Sb2 Se2 Te1 [R3m], Ge on the Sb site (GeSb) (next to 6 Se), sublattice concentration 1/14 by DFT-LDA -> theoretical maximum bandgap in the neighbourhood of the Fermi energy 0.522 eV, theoretical energy of the lowest unoccupied state relative to the highest occupied state 0.000 eV